Simulation summary

CoNiTaSi (space group P4mm) | PET-OMat-S (machine-learned potential) | E_form -0.27 eV atom⁻¹